{"compound": "Y2ZnNi3", "space_group": "R-3m, rhombohedral", "method": "rVV10", "DOS near E_F (about ±0.2 eV) [states/eV per atom]": 0.701}
{"compound": "FrAgF5", "space_group": "C2/m", "system": "-1% biaxial strain in the (010) plane", "method": "r²SCAN", "DOS near E_F (about ±0.2 eV) [states/eV per atom]": 0.074, "strain energy [meV atom⁻¹]": 0.505, "half-trace of the in-plane stress tensor (compression negative) [GPa]": -0.452}
{"compound": "Pt5Ag3", "space_group": "R-3m, rhombohedral", "system": "same cell size and shape as Pt5Pd3", "method": "LDA", "DOS near E_F (about ±0.2 eV) [states/eV per atom]": 0.718}
{"compound": "La3SnO", "space_group": "Imm2", "method": "LDA", "DOS near E_F (about ±0.2 eV) [states/eV per atom]": 0.772}